the Cl_O defect in amorphous InGaZnO4 with a low mass density of 5.24 g cm⁻³ (O site originally coordinated by Ga (1.82 Å) and two In (2.15 and 2.19 Å)) was studied in HSE06 (relaxed in HSE06) (remark: a learned potential made the glass; not checked against measurements; one site in one model), where its Fermi level, counted upwards from the conduction band minimum, at which the ion takes two electrons and parts into a neutral O vacancy and a distant ion (charge +1) equals 0.26 eV.
CH2CO* → CH2* + CO* over RhSi(011) in the MnP structure type (b < a < c), Si-terminated, carrying 15.2 Si/nm² (in-plane cell area 1.58 nm²) was studied in optB88-vdW//rev-vdW-DF2 (remark: the same calculation in rev-vdW-DF2 missed its lab check on clean surfaces' barriers; an adsorbed state may be short-lived; the surface itself rearranges), where its reverse Ea relative to isolated adsorbed products equals 1.77 eV.
Within LAK on r2SCAN geometries, an O atom (bonded to 2 In and 2 Ga at 1.94 to 2.36 Å) in amorphous In-Ga oxide (In:Ga = 1:2) (defect-free, quenched sample 7) (remark: such values missed their lab check; a learned potential made the glass; the sign means little, as η is near 1) is found to have a ¹⁷O quadrupolar coupling constant C_Q of -2.24 MHz.
Within RPBE on rescaled rev-vdW-DF2 geometries, subsurface interstitial O under the Ni-terminated δ-Ni2Si(100) surface (axes b < a < c, 1.9 O atoms/nm², most stable site up to 2.15 Å deep) (remark: the same calculation in rev-vdW-DF2 missed its lab check on pure metals; a whole plane shifted sideways, so it may depend on the slab's size) is found to have an energy relative to the O adatom of 2.51 eV.